First-principles data

| Crystal | Symmetry | Theory | Remark | Energy of formation [eV/atom] |
|---|---|---|---|---|
| Bi$_{2}$Sn$_{2}$Te$_{2}$S$_{3}$ | #8 | PBEsol | - | -0.28 |
| ScSeF | #12 | SG4 | doubtful: it includes the strain energy of another functional's geometry | -2.53 |